Within TASK, a (110)-oriented Ba2ZnIn surface (#225) (14.5 Å slab) is found to have a mean density of states in a window of roughly ±0.2 eV centred on EF of 0.770 states/eV per atom.
Within PBEsol, ScPt2Zn (#119) is found to have a ΔHf of -0.92 eV per atom.
Within HSE06, Co8Sn (#139) is found to have a mean density of states in a window of roughly ±0.2 eV centred on EF of 0.372 states/eV per atom, a spin polarization near EF of -39.05 % and a maximum spin magnetic moment on a single atom of 1.922 μ_B.
Hg4S2SeTe (#38) was studied in PBEsol, where its volume per atom equals 28.6 Å³ per atom.